With r2SCAN+rVV10, we obtain for Ti_5/α-cristobalite SiO2(101) with 4.9 single Si–OH groups per nm² (lowest-energy structure lying parallel to the surface) (remark: may include a change of the surface itself; the flat form isn't level) a shortest Ti-Ti internuclear distance in the cluster of 2.43 Å, a shortest interatomic distance to O in the surface of 2.01 Å, a q_B(cluster) of 2.62 e, a net Hirshfeld spin moment of the cluster of 3.6 μB and an adhesion energy relative to the free cluster frozen in its supported geometry (positive = bound) of 4.83 eV. With LAK on r2SCAN geometries, we obtain for SiGe (F-43m) with In on 1.56% of the Ge sites (3.7×10²⁰ cm⁻³) (ordered alloy, periodic array of neutral dopants, at the undoped r2SCAN lattice, no spin-orbit coupling) (remark: not checked against measurements) a change in energy with doping of the lowest level arising from valence band edge splitting of -0.462 eV, a spectral weight w of the lowest-lying state split from the VB edge of 12 %, an energy shift upon doping of the second-lowest component of the split valence band maximum of 0.116 eV and a weight of the second-lowest split VBM level in the spectral function of 87 %.